Calculated properties

formula	space group	method	result
Ce2NBr3	I41/a	r²SCAN+U	field gradient Vzz (N) 0.70 ×10²¹ V/m²; field gradient's asymmetry (N) 0.97; quadrupole coupling size (N) 0.344 MHz; highest NQR line (N) 0.341 MHz
YCo2AlC	Cmcm	r²SCAN	field gradient Vzz (Y) -2.67 ×10²¹ V/m²; field gradient's asymmetry (Y) 0.13; field gradient Vzz (Co) 4.89 ×10²¹ V/m²; field gradient's asymmetry (Co) 0.79; quadrupole coupling size (Co) 49.7 MHz; highest NQR line (Co) 9.93 MHz